First-principles data

Compound & Space group & System & Functional & Remark & Highest zone-center phonon frequency [cm⁻¹] \\
\hline
hexagonal Mg$_3$Rh$_2$CuIn$_3$ & P$\bar{6}$2m & - & DFT-PBEsol & without LO-TO splitting & 276 \\
cubic AgSn$_2$ & Fm$\bar{3}$m & +1.6% biaxial strain in the (111) plane & vdW-DF & without LO-TO splitting & 109 \\
trigonal CsLiGeF$_6$ & P312 & +3% biaxial strain in the (0001) plane & SevenNet-l3i5 (machine-learned potential) & without LO-TO splitting & 556 \\
tetragonal Hf$_2$ZrRuN$_4$ & P4mm & - & DFT-PBEsol & without LO-TO splitting & 734 \\
monoclinic Sr$_2$LuWO$_6$ & C2/m & - & DFT-PBEsol & without LO-TO splitting & 799 \\
tetragonal PrOF & P4/nmm & - & DFT (r2SCAN) & without LO-TO splitting & 494 \\
rhombohedral Ir$_2$CuAl$_4$ & R$\bar{3}$m & +2.25% shear strain between [1-100] and [11-20] & DFT-PBEsol & without LO-TO splitting & 371 \\
monoclinic PdPtZn$_{10}$ & C2/m & - & DFT-PBEsol & without LO-TO splitting & 216 \\